## AlTeS [P2_1/c, monoclinic], shear strain of +4.5% between the [010] and [001] directions
PBEsol results
average DOS within approximately ±0.4 eV of the Fermi level: 0.220 states/eV per atom
strain energy per atom: 12.97 meV per atom
shear stress: 3.316 GPa

## PdFeCoNi [Pmmm, orthorhombic], at 3 gigapascals
vdW-DF-C09 results
remark: doubtful: the run may have ended in a false, metastable or unconverged electronic or spin state
average DOS within approximately ±0.4 eV of the Fermi level: 1.360 states/eV per atom
spin polarisation of the electronic states near the Fermi level: -25.97 %
largest atomic spin magnetic moment: 2.787 μB

## SnCo2SeS2 [C2/m]
HSE06 results
average DOS within approximately ±0.4 eV of the Fermi level: 0.175 states/eV per atom

## Fe4Pd4Pt5 [I4/m, tetragonal]
PBEsol results
average DOS within approximately ±0.4 eV of the Fermi level: 0.853 states/eV per atom
spin polarisation of the electronic states near the Fermi level: -36.41 %
largest atomic spin magnetic moment: 3.141 μB

## NbW3S7Se [P3m1, trigonal], (0001) in-plane biaxial strain of -1.5%
rev-vdW-DF2 results
average DOS within approximately ±0.4 eV of the Fermi level: 0.229 states/eV per atom
strain energy per atom: 7.708 meV per atom
average in-plane stress (tensile positive): -4.329 GPa

## Cu2As2O7 [C2/m, monoclinic], [001] axis strained uniaxially by -1.6%
LDA results
remark: doubtful: the run may have ended in a false, metastable or unconverged electronic or spin state
average DOS within approximately ±0.4 eV of the Fermi level: 0.395 states/eV per atom
largest atomic spin magnetic moment: 0.001 μB

## LuCu6S8 [Fm-3m, cubic]
HSE06 results
average DOS within approximately ±0.4 eV of the Fermi level: 0.288 states/eV per atom

## Y3Cu4Ge4 [Immm, orthorhombic]
PBEsol results
remark: doubtful: the average over energy may be far from the value at the Fermi level itself, and can even change the other way
average DOS within approximately ±0.4 eV of the Fermi level: 0.241 states/eV per atom

## SnMo2S8 [P-3m1, trigonal]
LDA results
average DOS within approximately ±0.4 eV of the Fermi level: 0.518 states/eV per atom

## Nb4MoGa [P4/mcc, tetragonal], same cell size and shape as Hf4MoGa
r2SCAN+rVV10 results
average DOS within approximately ±0.4 eV of the Fermi level: 1.115 states/eV per atom

## TaVIr2 [P4/mmm, tetragonal], P4/mmm ordering, 100% unlike pairs
v2-sregTM results
average DOS within approximately ±0.4 eV of the Fermi level: 0.962 states/eV per atom

## VPd5Te [P4/mmm, tetragonal], [001] axis strained uniaxially by +1.5%
OFR2 results
average DOS within approximately ±0.4 eV of the Fermi level: 0.794 states/eV per atom
largest atomic spin magnetic moment: 1.660 μB

## ScMn2Al5 [I4/mmm, tetragonal]
r2SCAN results
average DOS within approximately ±0.4 eV of the Fermi level: 0.388 states/eV per atom
largest atomic spin magnetic moment: 3.110 μB

## Zr6B3N2 [C2/m], on the lattice of Zr6C3N2
r2SCAN results
average DOS within approximately ±0.4 eV of the Fermi level: 0.375 states/eV per atom

## Sc2MnAgC [P4/mmm, tetragonal], shear strain of +0.75% between the [001] and [110] directions
revTPSS results
average DOS within approximately ±0.4 eV of the Fermi level: 0.613 states/eV per atom
largest atomic spin magnetic moment: 2.734 μB
strain energy per atom: 0.184 meV per atom
shear stress: 0.459 GPa

## Ni10AlGaAs2 [I4/mmm]
SCAN results
remark: doubtful: the average over energy may be far from the value at the Fermi level itself, and can even change the other way
average DOS within approximately ±0.4 eV of the Fermi level: 0.401 states/eV per atom

## Ru5Co2Ni5 [C2/m, monoclinic]
PBEsol results
average DOS within approximately ±0.4 eV of the Fermi level: 1.345 states/eV per atom
spin polarisation of the electronic states near the Fermi level: -0.65 %
largest atomic spin magnetic moment: 0.828 μB

## MoCu3S4 [Imm2]
r2SCAN results
average DOS within approximately ±0.4 eV of the Fermi level: 0.382 states/eV per atom
spin polarisation of the electronic states near the Fermi level: 15.41 %
largest atomic spin magnetic moment: 0.565 μB
total energy with respect to the P-43m-ordered phase: 58.69 meV per atom

## BaTa3O8 [P2_1/m, monoclinic]
PBEsol results
average DOS within approximately ±0.4 eV of the Fermi level: 0.251 states/eV per atom

## V4MoGe3 [I4/mcm, tetragonal]
r2SCAN results
average DOS within approximately ±0.4 eV of the Fermi level: 0.675 states/eV per atom
Hill-averaged shear modulus G_H: 113.1 GPa
Hill-averaged Young's modulus: 284.6 GPa
c11: 397.0 GPa
c12: 111.7 GPa
c13: 101.8 GPa

## Ta7Pd6 [R-3m]
v2-sregTM results
average DOS within approximately ±0.4 eV of the Fermi level: 0.872 states/eV per atom

## PtPd3Fe4 [I4/mmm, tetragonal], spin-paired calculation
rMS-RPBEl results
average DOS within approximately ±0.4 eV of the Fermi level: 1.893 states/eV per atom

## MgNi2 [Pnma, orthorhombic], same cell size and shape as MgPd2
LDA results
average DOS within approximately ±0.4 eV of the Fermi level: 1.615 states/eV per atom
largest atomic spin magnetic moment: 0.000 μB

## TaNb6Co6 [R-3m, rhombohedral]
PBEsol results
average DOS within approximately ±0.4 eV of the Fermi level: 1.060 states/eV per atom